orthorhombic Ir2Rh4Al3Ge3 [Pmmm] / PBEsol / incompressibility 217 GPa